Calculated properties

free-standing (110) slab of monoclinic (P21/c) Hf0.5Zr0.5O2 with 8 cation layers, Hf and Zr in alternate planes, with 1 × (O replaced by NH) on each face per 38 Å² cell | r2SCAN+rVV10 (remark: not checked against measurements; sensitive to the arrangement of H) | abs. face-to-face vacuum-level offset 0.05 eV | IP − IP_bare (each from the bulk valence band edge and averaged over both faces) -0.27 eV
interstitial O2 in amorphous In-Ga-O (In:Ga = 3:1), at a site beside a void where it rests at charge 0 as a triplet O2 molecule, with O bonded to In at 2.64 Å, and O bonded to no metal, Fermi level at the conduction band minimum, against O2 gas | HISS (remark: a learned potential made the glass; not checked against measurements, and a related check on crystals missed; without dispersion; one site in one model) | formation energy of the defect in the 0 charge state 1.67 eV | formation energy of the defect in the -1 charge state 0.64 eV | formation energy of the defect in the -2 charge state 0.08 eV
β-Si3N4(0001) termination carrying 6.0 NH2 + 6.0 NH per nm², N atom (in H7HfIN3Si; bonded to H, Si and Hf) of the adsorbed product of the step Hf-N-H* + SiH2I2 → Hf-N-SiH2I* + HI (earlier: HfCl4 binds at N-H and loses Cl as HCl, then NH3 replaces the grafted group's Cl with NH2, releasing HCl (three times)), coverage 0.67 per nm² | HSE06 ΔSCF on r2SCAN+rVV10 geometries (remark: not checked against measurements; the product may have lower forms) | ΔBE(N 1s) vs. gas-phase NH3 (reference N bonded to 3 H) -4.61 eV
asymmetric 40.5° grain boundary (5 -14 3)/(-5 -13 6) (Σ23) in CsCl-type ScAl | r2SCAN + Landauer transport (remark: this method missed its lab check on pure metals' clean boundaries; may depend on the cell's size; may not be converged) | specific resistance 4.42 fΩ m² | average electron reflection coefficient 62.7 % | conductance per area from the Landauer formula 0.1420 ×10¹⁵ S/m²
MgAg2Cd intermetallic in Fm-3m, r2SCAN structure | r2SCAN + spin-orbit coupling | Fermi velocity averaged over the Fermi surface 14.5 ×10⁵ m/s
free pair of neutral chromium and tellurium atoms, lowest electronic state found, head-on collision, by centre-of-mass energy | scalar-relativistic Hartree-Fock (remark: not checked against measurements) | distance of closest approach r0 at E = 1000 eV 0.616 Å | distance of closest approach r0 at E = 3000 eV 0.4362 Å
a-InGaZnO4 (cooling rate 3 K/ps), O atom (bonded to 2 In and 2 Zn; to 1 In and 2 Zn without the defect; 3.79 Å from the defect) at an O vacancy holding one H (charge +1; as H on metal; the missing O was bonded to 2 Ga and 1 Zn; nearest metals Ga at 1.7 Å, Zn at 1.8 Å, Ga at 2.1 Å, Zn at 3.6 Å and In at 3.6 Å) | DFT-r2SCAN (remark: such values missed their lab check; a learned potential made the glass; includes a lasting rearrangement of the glass) | ¹⁷O NMR quadrupolar coupling parameter C_Q -2.21 MHz | EFG asymmetry parameter η 0.34
gas-phase dissociative electron attachment e⁻ + AlMe(OAc) → AlMe + OAc⁻ | CCSD(T)//ωB97X-D3(BJ) (remark: not checked against measurements) | thermochemical threshold at 0 K 0.98 eV